Simulation summary

compound  symmetry  system  functional  remark  energy relative to the C222 order [meV/atom]
In2Ga3AlAs6  P1, triclinic  ordered C2 structure with 43% unlike-atom pairs  PET-OMat-S (machine-learned potential)  -  -0.528
ordered CaAl1.5Ga2.5  P2, monoclinic  -  PET-OMAD-S (machine-learned potential)  -  51.36
Zn3STe2  C222, orthorhombic  P2 site ordering  LDA  doubtful: it includes the strain energy of another functional's geometry  0.051
Ta2Ni3PdAu2  Ibam, orthorhombic  ordered Ibam structure with 25% unlike-atom pairs  r2SCAN+rVV10  doubtful: it includes the strain energy of another functional's geometry  -34.27